Computed values

Q: What does r²SCAN+rVV10 give for lead (Pb) (space group Fm$\bar{3}$m)?
A: The G is 11 GPa and the Young's modulus is 32 GPa.
In experiments on it, the shear modulus is 5.5 GPa (typical value) and the Young's modulus is 15.7 GPa (fcc).

Task: estimate the HSE06 result for CoBa$_{3}$O$_{5}$ (space group P4/ncc).
Answer: HSE06 frequency of the most intense IR mode 643 cm⁻¹, HSE06 integrated intensity of the strongest infrared band 1335 km/mol per formula unit, volume-normalised total infrared band strength at the HSE06 level 37.92 km/mol per Å³, fraction of the total IR intensity in the strongest line (HSE06) 23 % and HSE06 maximum zone-center phonon frequency without the non-analytical term correction 734 cm⁻¹